Computed values

Compound	Symmetry	System	Functional	Result
AgH4MoNSe4	I-4	on the lattice of AgH4MoNS4	rVV10	calculated band gap 0.70 eV
4Hb-TaS2	P63/mmc	+0.5% biaxial strain in the (0001) plane	r²SCAN+D3(BJ)-ATM	density of states within about 0.4 eV of the Fermi level 0.523 states/eV per atom; energy relative to the unstrained cell 0.767 meV/atom; mean in-plane stress, positive in tension 1.232 GPa